Computed values

a-InGaZnO₄, Ga atom (bonded to 4 O; to 5 O without the defect; 2.36 Å from the defect) at an O vacancy (charge 0; the missing O was bonded to 2 In, 1 Ga and 1 Zn; nearest metals In at 2.0 Å, In at 2.1 Å, Ga at 2.4 Å, Zn at 2.4 Å and In at 3.2 Å); LAK on r2SCAN geometries (remark: such values missed their lab check; a learned potential made the glass); quadrupole coupling C_Q of ⁷¹Ga -13.5 MHz